Relaxed structures from a DFT study of C on Al's site in Al2O3 (R-3c)

They can include metastable forms and reference structures, such as a clean host or a free molecule. Learned potentials proposed many of the starting structures, and made any amorphous part.

A periodic cell (Al75CO114, charge +1), relaxed in HSE06:
190
Lattice="4.7596 10.9917 -4.3321 7.1393 -9.6178 -4.3321 -11.8989 -1.374 -4.3321" pbc="T T T"
Al -0.007 -0.01 -11.07
Al -2.375 -4.124 -10.904
Al 0.007 -2.762 -10.618
Al -2.383 1.379 -10.598
Al 2.371 1.35 -10.589
O -3.163 -5.459 -9.86
O -0.825 -4.138 -9.86
O -3.138 -2.774 -9.86
O 1.671 -2.866 -9.753
O 4.032 -1.258 -9.755
O -3.32 0.027 -9.754
O 6.207 0.001 -9.758
O 4.02 1.269 -9.751
O -3.109 2.862 -9.752
O -3.078 5.388 -9.762
O -0.744 -1.301 -9.714
O 1.446 -0.018 -9.743
O -0.742 1.233 -9.735
O 1.639 2.846 -9.734
O -0.928 4.079 -9.731
Al -4.7 -5.556 -9.014
Al 0.027 -5.421 -9.014
Al -2.454 -1.395 -9.014
Al 2.385 -1.386 -8.913
Al 7.145 -1.38 -8.904
Al -0.008 2.701 -8.879
Al -4.762 2.753 -8.913
Al 4.751 2.75 -8.91
Al -2.366 6.877 -8.91
Al -4.76 -8.26 -8.437
Al 2.399 -4.121 -8.437
Al -4.765 0.009 -8.437
Al -0.013 -0.046 -8.423
Al 4.76 -0.004 -8.427
Al 9.52 -0.022 -8.408
Al -2.378 4.111 -8.42
Al 2.366 4.12 -8.384
Al -4.755 8.246 -8.427
O -3.839 -9.617 -7.572
O -6.402 -8.353 -7.582
O -1.672 -8.32 -7.577
O -4.031 -6.734 -7.573
O 0.647 -6.693 -7.568
O -6.111 -5.457 -7.568
O 3.3 -5.496 -7.582
O 0.713 -4.252 -7.573
O 5.498 -4.242 -7.575
C -2.375 -4.124 -7.552
O -6.361 -2.635 -7.577
O 3.114 -2.645 -7.572
O 7.864 -2.626 -7.6
O -3.808 -1.385 -7.573
O 0.907 -1.417 -7.577
O 5.674 -1.375 -7.579
O 10.461 -1.375 -7.6
O -1.662 -0.222 -7.568
O -6.401 -0.109 -7.572
O 3.101 -0.124 -7.586
O 7.841 -0.08 -7.629
O -4.025 1.478 -7.582
O 0.718 1.455 -7.58
O 5.478 1.493 -7.592
O 10.244 1.482 -7.575
O -1.459 2.722 -7.584
O 3.298 2.747 -7.594
O -6.21 2.754 -7.575
O 8.063 2.754 -7.589
O -4.018 4.007 -7.589
O 0.72 3.993 -7.574
O 5.484 4.017 -7.603
O -6.362 5.616 -7.629
O -1.635 5.609 -7.603
O 3.109 5.603 -7.573
O -3.817 6.876 -7.592
O 0.926 6.872 -7.573
O -6.399 8.141 -7.579
O -1.642 8.137 -7.594
O -4.029 9.743 -7.586
O -1.726 -5.238 -7.527
O -3.665 -4.129 -7.527
O -1.736 -3.004 -7.527
Al 7.13 1.378 -6.757
Al -4.743 5.502 -6.757
Al -7.129 -6.873 -6.743
Al -2.446 -6.921 -6.677
Al 2.382 -6.866 -6.743
Al 0.082 -2.787 -6.677
Al 4.776 -2.756 -6.738
Al -4.762 -2.664 -6.677
Al -7.136 1.386 -6.738
Al -2.379 1.368 -6.743
Al 2.376 1.364 -6.741
Al -0.001 5.489 -6.723
Al 4.771 5.491 -6.723
Al -2.378 9.627 -6.742
Al 4.762 -5.508 -6.266
Al -7.148 -1.354 -6.256
Al 2.409 -1.376 -6.256
Al 7.152 -1.368 -6.286
Al -9.526 2.749 -6.286
Al -4.745 2.749 -6.266
Al 4.757 2.747 -6.26
Al -2.372 6.873 -6.26
Al 2.378 -9.614 -6.244
Al -4.795 -5.57 -6.189
Al 0.086 -5.496 -6.189
Al -2.418 -1.306 -6.189
Al 0.002 2.738 -6.244
Al 2.384 6.868 -6.215
Al 7.152 6.87 -6.244
O -0.947 -6.837 -5.452
O -5.439 -4.004 -5.452
O -0.74 -1.531 -5.452
O 4.034 -9.724 -5.426
O 1.637 -8.114 -5.43
O 6.412 -8.148 -5.42
O 3.84 -6.877 -5.42
O -3.137 -5.61 -5.385
O 1.695 -5.598 -5.399
O 6.401 -5.643 -5.422
O -0.708 -4.041 -5.385
O 4.068 -4.014 -5.403
O 1.48 -2.758 -5.402
O -8.042 -2.741 -5.419
O -3.281 -2.721 -5.385
O 6.263 -2.748 -5.382
O -10.237 -1.488 -5.423
O -5.486 -1.468 -5.402
O 4.057 -1.493 -5.411
O -7.87 0.131 -5.411
O -3.134 0.139 -5.399
O 1.655 0.092 -5.419
O 6.411 0.126 -5.421
O -0.926 1.347 -5.43
O -10.449 1.36 -5.421
O -5.692 1.401 -5.403
O 3.838 1.366 -5.423
O -3.099 2.636 -5.42
O 1.66 2.62 -5.426
O 6.404 2.644 -5.42
O -7.886 2.669 -5.382
O -5.448 4.236 -5.422
O -0.73 4.227 -5.426
O 4.037 4.228 -5.425
O -3.284 5.498 -5.42
O 1.456 5.488 -5.424
O 6.228 5.491 -5.426
O -0.728 6.757 -5.425
O 4.043 6.754 -5.424
O 1.653 8.362 -5.424
O 6.425 8.365 -5.426
O 3.844 9.619 -5.425
Al 4.762 -8.255 -4.581
Al -9.524 0.003 -4.581
Al 0.007 -0.015 -4.578
Al 4.773 0.004 -4.581
Al -2.366 4.123 -4.581
Al 2.387 4.123 -4.572
Al 4.76 8.243 -4.572
Al -2.375 -4.124 -4.503
Al 2.429 -4.112 -4.547
Al -4.788 0.031 -4.547
Al 2.393 -6.87 -4.088
Al 0.013 -2.766 -4.052
Al -4.746 -2.734 -4.052
Al 4.811 -2.743 -4.091
Al -7.165 1.41 -4.091
Al -2.381 1.379 -4.088
Al 2.388 1.369 -4.095
Al 0.023 5.501 -4.076
Al 4.748 5.506 -4.076
O 3.136 -5.379 -3.252
O 0.736 -1.272 -3.261
O -1.457 -0.014 -3.271
O 3.321 -0.007 -3.253
O 0.732 1.243 -3.26
O -4.044 1.277 -3.252
O -1.652 2.851 -3.257
O 0.913 4.076 -3.297
O 3.106 5.369 -3.267
O 0.946 -4.127 -3.242
O -1.643 -2.863 -3.241
O 3.145 -2.86 -3.248
O -4.033 -1.245 -3.242
O -6.23 0.026 -3.248
O 3.118 2.846 -3.247
Al -2.377 -1.369 -2.391
Al 2.395 -1.379 -2.409
Al 0.005 2.731 -2.424
Al 0.007 -0.008 -1.928

A periodic cell (Al75CO114, net moment 1 μB), relaxed in HSE06:
190
Lattice="4.7596 10.9917 -4.3321 7.1393 -9.6178 -4.3321 -11.8989 -1.374 -4.3321" pbc="T T T"
Al -0.006 -0.007 -11.072
Al -0.016 -2.744 -10.572
Al -2.378 1.359 -10.572
Al 2.373 1.379 -10.592
O -0.906 -4.172 -9.802
O -3.105 -2.877 -9.771
O -0.718 -1.249 -9.771
O -3.321 0.004 -9.771
O -0.697 1.303 -9.802
O 1.659 2.882 -9.755
O -3.097 5.397 -9.75
O -3.114 -5.397 -9.746
O 1.649 -2.872 -9.742
O 4.021 -1.269 -9.742
O 1.468 0.004 -9.746
O 6.204 -0.004 -9.737
O 4.024 1.263 -9.746
O -3.1 2.865 -9.742
O -0.913 4.148 -9.749
Al -4.76 -5.484 -8.902
Al 0.006 -5.507 -8.919
Al 2.367 -1.379 -8.902
Al 7.131 -1.379 -8.89
Al -4.752 2.741 -8.902
Al 0.004 2.76 -8.919
Al 4.759 2.75 -8.904
Al -2.365 6.877 -8.909
Al -2.382 -1.374 -8.724
Al -2.37 -4.125 -8.456
Al -4.77 -0.008 -8.456
Al -0.005 0.011 -8.456
Al -4.759 -8.237 -8.411
Al 2.376 -4.131 -8.425
Al 4.751 -0.002 -8.411
Al 9.517 0 -8.392
Al -2.372 4.125 -8.425
Al 2.384 4.126 -8.426
Al -4.756 8.237 -8.421
O -1.592 -2.72 -7.714
O -3.941 -1.385 -7.714
O -1.611 -0.018 -7.714
O -3.829 -9.619 -7.59
O -1.648 -8.358 -7.583
O -6.414 -8.343 -7.588
O 0.738 -6.773 -7.587
O -4.029 -6.744 -7.576
O -6.215 -5.476 -7.573
O -1.447 -5.513 -7.594
O 3.306 -5.513 -7.593
O 0.734 -4.252 -7.58
O -4.015 -4.212 -7.561
O 5.477 -4.233 -7.58
O -6.432 -2.633 -7.58
O 3.087 -2.643 -7.573
O 7.859 -2.644 -7.589
O 0.893 -1.369 -7.561
O 5.67 -1.382 -7.588
O 10.447 -1.379 -7.59
O -6.433 -0.114 -7.594
O 3.093 -0.115 -7.576
O 7.858 -0.116 -7.59
O -4.023 1.459 -7.561
O 0.735 1.505 -7.594
O 5.482 1.495 -7.59
O 10.247 1.495 -7.59
O -6.209 2.737 -7.576
O -1.447 2.763 -7.58
O 3.3 2.753 -7.583
O 8.057 2.758 -7.589
O -4.017 3.997 -7.573
O 0.734 4.027 -7.587
O 5.488 4.013 -7.584
O -6.401 5.603 -7.588
O -1.641 5.621 -7.593
O 3.114 5.611 -7.571
O -3.835 6.861 -7.58
O 0.936 6.894 -7.597
O -6.402 8.129 -7.589
O -1.667 8.137 -7.572
O -4.031 9.726 -7.584
Al -0.087 -2.761 -6.81
Al -4.73 -2.668 -6.81
Al -2.328 1.307 -6.81
Al -7.128 -6.866 -6.739
Al -2.372 -6.864 -6.746
Al 2.381 -6.879 -6.743
Al 4.748 -2.739 -6.739
Al 9.513 -2.741 -6.74
Al -7.141 1.362 -6.746
Al 2.368 1.379 -6.746
Al 7.145 1.374 -6.74
Al -4.764 5.483 -6.739
Al 0.005 5.503 -6.743
Al 4.764 5.482 -6.72
Al -2.397 9.619 -6.72
Al -4.743 -5.463 -6.26
Al 0.001 -5.492 -6.27
Al 4.757 -5.486 -6.254
Al -7.14 -1.378 -6.27
Al 2.34 -1.374 -6.26
Al -9.514 2.749 -6.259
Al -4.742 2.715 -6.26
Al -0.006 2.749 -6.27
Al 4.756 2.741 -6.259
Al -2.39 6.864 -6.254
Al 7.147 6.866 -6.254
Al 2.374 -9.627 -6.228
Al 7.149 -1.364 -6.24
Al 2.388 6.871 -6.228
C -2.382 -1.374 -5.589
O 6.357 0.121 -5.469
O 4.026 -9.729 -5.402
O 1.651 -8.129 -5.422
O 6.411 -8.12 -5.405
O -0.918 -6.86 -5.414
O 3.834 -6.87 -5.426
O -3.093 -5.568 -5.412
O 1.649 -5.599 -5.418
O 6.408 -5.597 -5.41
O -5.41 -3.953 -5.403
O -0.737 -3.992 -5.409
O 4.011 -4.005 -5.418
O -8.056 -2.752 -5.418
O 1.366 -2.707 -5.403
O 6.205 -2.742 -5.41
O -10.248 -1.489 -5.422
O -5.471 -1.49 -5.409
O 4.001 -1.49 -5.417
O -7.865 0.101 -5.414
O 1.606 0.107 -5.412
O -5.658 1.339 -5.412
O -10.44 1.377 -5.414
O -0.937 1.359 -5.409
O 3.811 1.371 -5.423
O -3.101 2.538 -5.403
O -7.855 2.616 -5.423
O 1.638 2.637 -5.414
O 6.399 2.645 -5.414
O -5.473 4.211 -5.417
O -0.738 4.229 -5.418
O 4.03 4.229 -5.414
O -3.299 5.478 -5.418
O 1.452 5.496 -5.422
O 6.225 5.492 -5.41
O -0.73 6.757 -5.426
O 4.038 6.75 -5.405
O 1.65 8.353 -5.402
O 6.409 8.356 -5.426
O 3.838 9.62 -5.402
O -3.121 -2.527 -5.335
O -1.013 -1.438 -5.335
O -3.011 -0.157 -5.335
Al 4.757 -8.236 -4.558
Al 2.363 -4.111 -4.577
Al -9.519 -0.002 -4.572
Al 4.744 -0.001 -4.587
Al -2.384 4.103 -4.577
Al 2.375 4.121 -4.572
Al 4.765 8.241 -4.558
Al -2.344 -4.126 -4.531
Al -4.784 -0.031 -4.531
Al -0.017 0.035 -4.531
Al 2.381 -6.862 -4.089
Al 4.751 -2.742 -4.093
Al -7.14 1.367 -4.094
Al 2.371 1.376 -4.094
Al -0.01 5.494 -4.089
Al 4.763 5.49 -4.079
Al 0.001 -2.785 -4.048
Al -4.795 -2.732 -4.048
Al -2.351 1.395 -4.048
O 3.089 -2.856 -3.261
O 0.698 -1.261 -3.265
O 3.282 -0.002 -3.254
O -4.019 1.237 -3.265
O 3.102 2.856 -3.251
O 0.917 4.122 -3.251
O 3.101 5.375 -3.258
O 3.112 -5.377 -3.248
O 0.924 -4.137 -3.24
O -1.635 -2.865 -3.205
O -4.046 -1.276 -3.205
O -6.22 -0.008 -3.239
O -1.464 0.018 -3.205
O 0.721 1.267 -3.239
O -1.641 2.87 -3.24
Al -2.382 -1.374 -2.356
Al 2.369 -1.372 -2.411
Al 0.007 2.761 -2.388
Al -0.008 0.008 -1.896

A periodic cell (Al75CO114, net moment 1 μB), relaxed in HSE06:
190
Lattice="4.7596 10.9917 -4.3321 7.1393 -9.6178 -4.3321 -11.8989 -1.374 -4.3321" pbc="T T T"
Al -0.007 -0.006 -11.07
Al -2.378 -4.123 -10.895
Al 0.004 -2.753 -10.622
Al -2.387 1.368 -10.586
Al 2.37 1.362 -10.589
O -3.151 -5.463 -9.875
O -0.83 -4.122 -9.875
O -3.152 -2.783 -9.875
O 1.667 -2.859 -9.756
O 4.027 -1.258 -9.753
O 6.205 0.002 -9.758
O -3.087 5.386 -9.756
O -0.74 -1.292 -9.722
O -3.31 0.002 -9.743
O 1.447 -0.011 -9.745
O -0.741 1.241 -9.736
O 4.021 1.269 -9.749
O 1.643 2.847 -9.736
O -3.108 2.859 -9.747
O -0.924 4.095 -9.735
Al -4.652 -5.505 -8.974
Al -0.043 -5.401 -8.974
Al -2.438 -1.462 -8.974
Al 2.379 -1.383 -8.911
Al 7.145 -1.38 -8.908
Al -4.763 2.748 -8.906
Al -0.005 2.714 -8.887
Al 4.753 2.751 -8.906
Al -2.37 6.874 -8.906
Al -4.758 -8.24 -8.434
Al 2.378 -4.125 -8.434
Al -4.754 -0.003 -8.434
Al -0.021 -0.04 -8.425
Al 4.757 -0.002 -8.427
Al 9.517 -0.019 -8.41
Al -2.38 4.112 -8.42
Al 2.367 4.119 -8.39
Al -4.757 8.248 -8.427
O -3.84 -9.613 -7.575
O -6.402 -8.352 -7.579
O -1.666 -8.323 -7.577
O -4.022 -6.74 -7.571
O 0.65 -6.7 -7.563
O -6.124 -5.456 -7.563
O 3.297 -5.493 -7.579
O 0.711 -4.237 -7.571
O 5.494 -4.24 -7.576
O -6.371 -2.639 -7.577
O 3.108 -2.644 -7.575
O 7.858 -2.626 -7.608
O -3.823 -1.39 -7.571
O 0.903 -1.406 -7.577
O 5.668 -1.374 -7.583
O 10.459 -1.37 -7.608
O -1.66 -0.212 -7.563
O -6.401 -0.111 -7.575
O 3.098 -0.121 -7.585
O 7.837 -0.08 -7.635
O -4.028 1.477 -7.579
O 0.716 1.459 -7.58
O 5.479 1.492 -7.589
O 10.244 1.484 -7.576
O -1.463 2.723 -7.582
O 3.298 2.745 -7.587
O -6.212 2.753 -7.577
O 8.063 2.753 -7.581
O -4.023 4.007 -7.581
O 0.718 3.991 -7.569
O 5.488 4.015 -7.595
O -6.364 5.619 -7.635
O -1.643 5.607 -7.595
O 3.11 5.605 -7.576
O -3.823 6.875 -7.589
O 0.923 6.871 -7.576
O -6.4 8.145 -7.583
O -1.648 8.138 -7.587
O -4.03 9.744 -7.585
O -1.65 -5.281 -7.518
O -3.745 -4.174 -7.518
O -1.738 -2.913 -7.518
C -2.378 -4.123 -7.301
Al -7.122 -6.868 -6.741
Al -2.417 -6.89 -6.692
Al 2.372 -6.858 -6.741
Al 0.039 -2.773 -6.692
Al 4.77 -2.754 -6.738
Al -4.755 -2.704 -6.692
Al -7.137 1.383 -6.738
Al -2.383 1.358 -6.741
Al 2.373 1.366 -6.741
Al 7.134 1.373 -6.748
Al -4.754 5.501 -6.748
Al -0.003 5.492 -6.727
Al 4.767 5.493 -6.727
Al -2.38 9.629 -6.741
Al 4.771 -5.502 -6.254
Al -7.141 -1.359 -6.257
Al 2.397 -1.379 -6.257
Al 7.144 -1.371 -6.29
Al -9.522 2.748 -6.29
Al 4.759 2.744 -6.258
Al -4.757 2.758 -6.254
Al -2.379 6.873 -6.258
Al 2.379 -9.611 -6.247
Al -4.774 -5.539 -6.21
Al 0.047 -5.49 -6.21
Al -2.406 -1.339 -6.21
Al -0.003 2.741 -6.247
Al 2.382 6.869 -6.239
Al 7.149 6.868 -6.247
O 4.034 -9.72 -5.424
O 1.641 -8.117 -5.424
O 6.411 -8.139 -5.418
O -0.939 -6.85 -5.43
O 3.84 -6.872 -5.415
O -3.14 -5.633 -5.363
O 1.677 -5.599 -5.403
O 6.415 -5.619 -5.411
O -5.459 -4.005 -5.43
O -0.689 -4.027 -5.363
O 4.058 -4.013 -5.404
O 1.475 -2.751 -5.404
O -8.047 -2.742 -5.417
O -3.305 -2.708 -5.363
O 6.251 -2.746 -5.39
O -10.238 -1.484 -5.421
O -5.492 -1.472 -5.404
O -0.735 -1.513 -5.43
O 4.048 -1.492 -5.413
O -7.869 0.127 -5.413
O -3.127 0.127 -5.403
O 1.653 0.097 -5.417
O 6.404 0.122 -5.424
O -10.445 1.36 -5.424
O -5.691 1.396 -5.404
O -0.928 1.355 -5.424
O 3.837 1.366 -5.421
O -3.105 2.637 -5.415
O 1.658 2.622 -5.426
O 6.408 2.64 -5.418
O -7.884 2.661 -5.39
O -5.479 4.24 -5.411
O -0.736 4.229 -5.424
O 4.036 4.227 -5.427
O -3.294 5.497 -5.418
O 1.454 5.49 -5.429
O 6.227 5.489 -5.424
O -0.734 6.757 -5.427
O 4.04 6.755 -5.429
O 1.651 8.363 -5.429
O 6.422 8.366 -5.426
O 3.843 9.623 -5.427
Al 4.764 -8.25 -4.574
Al 2.414 -4.112 -4.554
Al -9.523 0.006 -4.579
Al -4.783 0.022 -4.554
Al 0.003 -0.01 -4.574
Al 4.771 0.001 -4.579
Al -2.374 4.126 -4.574
Al 2.385 4.127 -4.576
Al 4.755 8.243 -4.576
Al -2.378 -4.123 -4.549
Al 2.391 -6.868 -4.087
Al 0.011 -2.76 -4.058
Al -4.752 -2.735 -4.058
Al 4.807 -2.749 -4.093
Al -7.159 1.413 -4.093
Al -2.385 1.38 -4.087
Al 2.385 1.37 -4.095
Al 0.02 5.501 -4.078
Al 4.748 5.507 -4.078
O 3.135 -5.379 -3.25
O 0.736 -1.267 -3.255
O -1.459 -0.006 -3.263
O 3.318 -0.007 -3.253
O 0.73 1.248 -3.257
O -4.046 1.28 -3.25
O 3.118 2.845 -3.251
O 0.912 4.076 -3.303
O 3.107 5.367 -3.275
O 0.947 -4.124 -3.237
O -1.647 -2.86 -3.243
O 3.141 -2.86 -3.248
O -4.039 -1.242 -3.237
O -6.23 0.025 -3.248
O -1.653 2.855 -3.249
Al -2.378 -1.369 -2.395
Al 2.393 -1.379 -2.409
Al 0.006 2.741 -2.416
Al 0.006 -0.002 -1.926

A periodic cell (Al75CO114, charge -2, net moment 1 μB), relaxed in HSE06:
190
Lattice="4.7596 10.9917 -4.3321 7.1393 -9.6178 -4.3321 -11.8989 -1.374 -4.3321" pbc="T T T"
Al -0.01 -0.007 -11.071
Al -2.378 -4.123 -10.897
Al 0.001 -2.75 -10.626
Al -2.389 1.358 -10.58
Al 2.371 1.354 -10.588
O -3.14 -5.463 -9.879
O -0.836 -4.113 -9.879
O -3.158 -2.792 -9.879
O 1.665 -2.857 -9.763
O 4.026 -1.26 -9.751
O 6.206 0 -9.757
O -3.094 5.383 -9.751
O -0.743 -1.297 -9.719
O -3.307 -0.011 -9.743
O 1.445 -0.019 -9.748
O -0.741 1.237 -9.738
O 4.024 1.262 -9.748
O 1.646 2.811 -9.734
O -3.113 2.853 -9.746
O -0.935 4.09 -9.739
Al -4.619 -5.481 -8.946
Al -0.081 -5.384 -8.946
Al -2.434 -1.503 -8.946
Al 2.378 -1.386 -8.91
Al 7.158 -1.385 -8.921
Al -4.767 2.746 -8.904
Al 0 2.714 -8.891
Al 4.754 2.749 -8.905
Al -2.372 6.875 -8.905
Al -4.759 -8.235 -8.436
Al 2.374 -4.128 -8.436
Al -4.748 -0.005 -8.436
Al -0.025 -0.042 -8.424
Al 4.762 -0.006 -8.428
Al 9.518 -0.024 -8.424
Al -2.382 4.111 -8.42
Al 2.367 4.124 -8.374
Al -4.763 8.246 -8.428
O -3.843 -9.618 -7.582
O -6.403 -8.359 -7.579
O -1.665 -8.333 -7.577
O -4.021 -6.752 -7.579
O 0.665 -6.708 -7.561
O -6.139 -5.465 -7.561
O 3.304 -5.49 -7.579
O 0.721 -4.231 -7.579
O 5.499 -4.238 -7.578
O -6.381 -2.634 -7.577
O 3.114 -2.644 -7.582
O 7.861 -2.627 -7.614
O -3.834 -1.385 -7.579
O 0.913 -1.401 -7.577
O 5.672 -1.378 -7.584
O 10.456 -1.371 -7.614
O -1.66 -0.195 -7.561
O -6.405 -0.106 -7.582
O 3.104 -0.12 -7.584
O 7.84 -0.085 -7.642
O -4.034 1.481 -7.579
O 0.713 1.453 -7.578
O 5.483 1.488 -7.588
O 10.243 1.479 -7.578
O -1.467 2.724 -7.583
O 3.301 2.738 -7.58
O 8.064 2.749 -7.58
O -6.216 2.756 -7.578
O -4.028 4.008 -7.58
O 0.712 3.972 -7.557
O 5.494 4.009 -7.591
O -6.37 5.619 -7.642
O -1.651 5.604 -7.591
O 3.126 5.595 -7.597
O -3.829 6.874 -7.588
O 0.907 6.861 -7.597
O -6.405 8.143 -7.584
O -1.655 8.139 -7.58
O -4.032 9.739 -7.584
O -1.613 -5.301 -7.459
O -3.78 -4.195 -7.459
O -1.74 -2.872 -7.46
C -2.378 -4.122 -6.991
Al -7.124 -6.874 -6.741
Al -2.415 -6.897 -6.688
Al 2.378 -6.857 -6.741
Al 0.044 -2.768 -6.688
Al 4.773 -2.756 -6.739
Al -4.762 -2.703 -6.688
Al -7.137 1.386 -6.739
Al -2.388 1.363 -6.741
Al 2.371 1.365 -6.741
Al 7.14 1.366 -6.749
Al -4.763 5.5 -6.749
Al 0.003 5.497 -6.742
Al 4.759 5.495 -6.742
Al -2.379 9.63 -6.741
Al 2.382 6.869 -6.362
Al -7.149 -1.355 -6.256
Al 2.404 -1.375 -6.256
Al 7.143 -1.375 -6.294
Al -9.518 2.749 -6.294
Al 4.761 2.744 -6.258
Al -2.381 6.871 -6.258
Al 2.382 -9.612 -6.247
Al -4.784 -5.531 -6.223
Al 0.045 -5.503 -6.223
Al 4.781 -5.499 -6.248
Al -2.394 -1.334 -6.223
Al -0.004 2.744 -6.247
Al -4.765 2.765 -6.248
Al 7.147 6.866 -6.247
O 1.456 5.495 -5.45
O 4.034 6.754 -5.45
O 1.655 8.358 -5.45
O 4.037 -9.72 -5.422
O 1.647 -8.122 -5.419
O 6.413 -8.135 -5.419
O -0.934 -6.865 -5.418
O 3.848 -6.873 -5.414
O 1.687 -5.605 -5.407
O 6.425 -5.609 -5.41
O -5.475 -4.002 -5.418
O 4.061 -4.011 -5.405
O -8.055 -2.741 -5.416
O 1.504 -2.731 -5.402
O 6.256 -2.746 -5.387
O -10.24 -1.483 -5.419
O -5.525 -1.457 -5.402
O -0.725 -1.501 -5.417
O 4.056 -1.489 -5.416
O -7.875 0.132 -5.416
O -3.126 0.139 -5.407
O 1.657 0.103 -5.416
O 6.403 0.12 -5.431
O -10.443 1.361 -5.431
O -5.694 1.397 -5.406
O -0.927 1.363 -5.419
O 3.84 1.366 -5.419
O -3.108 2.644 -5.414
O 1.659 2.624 -5.424
O 6.41 2.636 -5.419
O -7.887 2.666 -5.387
O -5.492 4.244 -5.41
O -0.738 4.232 -5.422
O 4.039 4.223 -5.426
O -3.298 5.496 -5.419
O 6.226 5.486 -5.422
O -0.738 6.757 -5.426
O 6.42 8.366 -5.424
O 3.845 9.627 -5.426
O -3.199 -5.74 -5.327
O -0.566 -4.026 -5.326
O -3.368 -2.603 -5.326
Al -2.378 -4.123 -4.903
Al 4.767 -8.252 -4.572
Al 2.411 -4.108 -4.559
Al -9.525 0.009 -4.578
Al -4.785 0.017 -4.559
Al 0.004 -0.009 -4.573
Al 4.773 0.001 -4.578
Al -2.374 4.13 -4.572
Al 2.382 4.141 -4.589
Al 4.744 8.234 -4.589
Al 2.393 -6.869 -4.088
Al 4.811 -2.752 -4.092
Al -7.159 1.417 -4.092
Al -2.385 1.382 -4.088
Al 2.386 1.376 -4.096
Al 0.023 5.504 -4.092
Al 4.743 5.509 -4.092
Al 0.007 -2.762 -4.042
Al -4.748 -2.738 -4.042
O 3.136 -5.383 -3.251
O -1.647 -2.841 -3.265
O -1.457 0.003 -3.259
O 3.314 -0.003 -3.252
O -4.043 1.283 -3.251
O 0.732 1.253 -3.256
O 3.119 2.85 -3.252
O 0.915 4.081 -3.31
O 3.107 5.371 -3.282
O 0.966 -4.12 -3.225
O 3.147 -2.859 -3.245
O 0.74 -1.262 -3.248
O -4.052 -1.228 -3.225
O -6.234 0.03 -3.245
O -1.651 2.859 -3.248
Al -2.377 -1.377 -2.41
Al 2.394 -1.38 -2.409
Al 0.009 2.749 -2.417
Al 0.005 0.001 -1.926
